DFT results

HSE06 hybrid DFT gives CrVO3 (P1) a calculated band-gap energy of 2.54 eV.
r2SCAN meta-GGA predicts that CaPd4Zn2Ga (R-3m) has a magnitude of the Zn quadrupole coupling constant of 14.3 MHz, a highest nuclear quadrupole resonance frequency of zinc of 4.30 MHz, a Ga-site Vzz of -2.71 ×10²¹ V/m², an EFG asymmetry parameter η at the Ga site of 0.00, a magnitude of the Ga quadrupole coupling constant of 11.2 MHz and a highest nuclear quadrupole resonance frequency of gallium of 5.60 MHz.
r2SCAN meta-GGA gives Rb6IF12 (R-3) a spontaneous magnetization of 0.025 T.
r2SCAN meta-GGA predicts that MgCoRuSn (F-43m) has a modulus of rigidity of 83.3 GPa, an E of 207 GPa, a Poisson's ratio ν of 0.25, a ρ_calc of 8.36 g cm⁻³, a bulk modulus of elasticity of 136 GPa and a universal elastic anisotropy (AU) of 0.34.
r2SCAN meta-GGA predicts that Ca4Ag2ZnGa (R-3m) has a number of 4d electrons per silver atom in filled states of 9.9, an Ag 4d-band center vs. EF (occupied states) of -4.88 eV, a number of 3d electrons per zinc atom in filled states of 10, a Zn 3d-band center vs. EF (occupied states) of -7.36 eV, a number of 4s electrons per gallium atom in filled states of 1.7 and a Ga 4s-band center vs. EF (occupied states) of -5.70 eV.
r2SCAN meta-GGA predicts that NiRuGa2 (Fm-3m) has a real part of the dielectric constant at a wavelength of 633 nm of 1.4 and an imaginary dielectric function ε2(633 nm) of 18.
r2SCAN meta-GGA predicts that Sr2FeN2 (P-1) has an absolute difference between majority- and minority-spin VBM energies of 0.04 eV and an absolute difference between majority- and minority-spin CBM energies of 0.62 eV.
r2SCAN meta-GGA predicts that Mg4NiPt3 (I4/mmm) has an ε2 at 0.5 eV excluding the intraband (Drude) term of 47, an ε2 at 0.75 eV excluding the intraband (Drude) term of 30, an ε2 at 1 eV excluding the intraband (Drude) term of 25, an ε2 at 1.25 eV excluding the intraband (Drude) term of 22, an ε2 at 1.5 eV excluding the intraband (Drude) term of 19 and an ε2 at 2 eV excluding the intraband (Drude) term of 15.
r2SCAN+rVV10 shifted to the HSE06 gap gives RbBeScTe3 (Cmcm) a refractive index n along [100] at λ = 589 nm of 3.18, a refractive index along the b axis at 589 nm of 2.69 and a refractive index nc at 589 nm of 3.19.
r2SCAN meta-GGA gives Ba2Ga2Ge2As (C2/m) an ε2 at 3 eV excluding the intraband (Drude) term of 14 and an ε2 at 5 eV excluding the intraband (Drude) term of 7.3.
r2SCAN meta-GGA predicts that HfTi2Ir (Immm) has a calculated Eg (with SOC) of 0.00 eV.
r2SCAN+U predicts that Fe2ZrF8 (C2/m) has an elastic constant C46 of 1.0 GPa.
r2SCAN+U predicts that FrRa2Co2F9 (R3m) has a magnitude of the Co spin magnetic moment with spin-orbit coupling of 2.61 Bohr magnetons.
r2SCAN meta-GGA gives HfZr2InN (P4/mmm) a partial DOS of Hf 5d states at EF per eV and Hf atom of 0.55, a partial DOS of Zr 4d states at EF per eV and Zr atom of 1.25, a partial DOS of In 5s states at EF per eV and In atom of 0.017, a partial DOS of In 5p states at EF per eV and In atom of 0.12 and a partial DOS of N 2p states at EF per eV and N atom of 0.10.
r2SCAN+rVV10 gives K2Ag2HfTe4 (C222) a closest Hf–Te contact distance of 2.74 Å, a closest Ag–Te contact distance of 2.80 Å and a closest K–Te contact distance of 3.72 Å.
r2SCAN meta-GGA gives Zr2As (Pnma) a ρλ along the worst axis of 27.6 ×10⁻¹⁶ Ω m².